## rhombohedral perovskite LaCuO₃, under biaxial strain of +1% in the (0001) plane
r2SCAN meta-GGA results
cell length a: 5.551 angstrom
unit-cell parameter c: 13.05 angstrom
density: 7.164 g/cc
average nearest-neighbor distance: 2.063 angstrom
shortest bond length from Cu to its first coordination sphere: 1.960 angstrom
maximum first-shell bond length around copper: 1.960 angstrom
lab value: unstrained LaCuO3 (trigonal, R-3c): a = 5.499, c = 13.217 Å

## C₆N₄ (P2₁/c), under biaxial strain of +1.6% in the (010) plane, other dimensions fixed
HSE06+D3(BJ) results
calculated smallest valence-to-conduction band gap at the same k-point: 3.092 eV

## Mn₂FeAl₃ (P4/mmm), under biaxial strain of -1% in the (001) plane
DFT (PBEsol) results
net spin moment: 0.00 Bohr magnetons per atom

## NbTiW4CN5 (Pm)
r²SCAN+rVV10 results
density of electronic states g(E) within roughly 0.4 eV on either side of the Fermi level: 0.302 states/eV per atom

## O1-NiO2 (P-3m1)
MACE-MPA-0+D3(BJ) (machine-learned potential) results
remark: doubtful: it relaxed to a cell whose proportions differ from the given one's by over 8%
cell volume per atom: 11.1 Å3/atom

## LiY₂RuO₆ (C2/m)
HSE06 hybrid DFT results
shortest bond length from O to its first coordination sphere: 1.932 angstrom
maximum first-shell bond length around oxygen: 2.251 angstrom

## Zr₂Rh₄NiIr (Cmmm)
DFT (PBEsol) results
cell volume per atom: 14.6 Å3/atom

## Co₂AgNi₅ (P2), under biaxial strain of +1.5% in the (001) plane, other dimensions fixed
DFT (PBEsol) results
calculated VBM–CBM gap: 0.00 eV

## Fe₂RuB₃ (R32)
HISS results
density of electronic states g(E) within roughly 0.2 eV on either side of the Fermi level: 0.236 states/eV per atom

## NpAl₃ (Pm3̄m), uniaxial strain ε = +4.5% along [110]
SevenNet-0 (machine-learned potential) results
remark: not the ground state
strain energy Es: 6.560 meV atom⁻¹
uniaxial stress σ (positive in tension): 2.306 GPa

## HgCd₂Te₃ (Imm2)
SG4 results
calculated smallest valence-to-conduction band gap at the same k-point: 0.215 eV

## RuCo4NiPt2 (R-3m)
BEEF-vdW results
density of electronic states g(E) within roughly 0.2 eV on either side of the Fermi level: 1.576 states/eV per atom
spin polarisation in the vicinity of the Fermi level: -74.38 %
maximum site-projected spin moment: 1.934 μB